Simulation summary

| compound | space group | case | functional | remark | result |
|---|---|---|---|---|---|
| Mg2 Pb2 S5 Sn1 | R3m, #160 | neutral Pb vacancy defect (VPb) (site 1 of 2), relative to the pure elements, supercell of 30 atoms | HSE06 | - | defect formation energy 0.63 eV |
| Ba3SSe2 | C2/c | Sb substituting for S, 1 in 6 | PBEsol | doubtful: two programs disagree under PBEsol | largest spin moment on one atom 0.503 μB |
| Fe1 Ga1 Hf1 Ir1 | F-43m, #216 | - | PET-OMat-S (machine-learned potential) | - | bulk modulus 190 GPa |
| NiTi | Pnma | (010) surface, 4.1 Å film | r2SCAN | - | surface energy 2.25 J/m2 |
| Al3 B2 N5 | R3m, #160 | neutral Al vacancy defect (VAl) (site 2 of 3), 40-atom host supercell | WC | doubtful: the moment doesn't fit the electron count, so bands are partly filled on this k-mesh | net spin moment of the cell 1.875 μB; largest spin moment on one atom 0.446 μB |
| Cu2 Si2 Yb1 | - | (100)-oriented film, ~8 Å thick, outermost Cu replaced by Pt | PBEsol | - | mean distance to the nearest neighbour 2.464 Å; height between the outermost atoms 6.577 Å; distance from a replaced site to the nearest atom of the rest of the film 2.333 Å |
| Ge1 Lu2 Te1 | I-42d, #122 | - | OFR2 | - | energy of formation -0.61 eV/atom |
| ordered SnS1.6Se0.4 | P-3m1, #164 | Bi atom occupying a Sn lattice site (BiSn) (site 1 of 3), 1 of 15 replaced | r²SCAN+D3(BJ) | - | lattice constant a 3.707 Å; lattice constant c 30.06 Å; mean distance from the doped site to its 6 nearest neighbours 2.721 Å; change in volume per atom 0.850 % |
| C5 Ta2 W3 | P-6m2, #187 | - | HISS | - | density of states within about 0.4 eV of the Fermi level 0.312 states/eV per atom |
| Ba1 Pt1 Zn4 | Pmma, #51 | neutral Ba vacancy defect (VBa), 24-atom host supercell | r2SCAN | - | density of states within about 0.4 eV of the Fermi level 0.449 states/eV per atom |
| PNO | P32 | Si substituting for P, 1 in 18 | HSE06 | - | substitution energy 0.16 eV |
| Ag2 Co1 Y8 | C2/m, #12 | - | r2SCAN | - | density of states within about 0.4 eV of the Fermi level 0.871 states/eV per atom |
| (010) Sn2 Sr1 Zn2 surface | P21/m, #11 | 6.8-Å-thick slab | PBEsol | doubtful | density of states within about 0.2 eV of the Fermi level 0.485 states/eV per atom |
| (110) ordered MgS0.5Te0.5 surface | I-42d, #122 | 10.7-Å-thick slab | HSE06 | - | calculated smallest direct gap 3.433 eV |
| Hf2Mo2C3 | C2/m | (001) surface, 15.6 Å film | r2SCAN | - | work function 3.96 eV |
| C1 Ge4 | R-3m, #166 | - | PBEsol | - | volume 18.3 Å³/atom |